Calculated properties

Within BEEF-vdW, Ru$_{3}$AlNi$_{2}$ (space group P3m1, #156) is found to have a density of electronic states g(E) within roughly 0.2 eV on either side of the Fermi level of 0.881 states/eV per atom.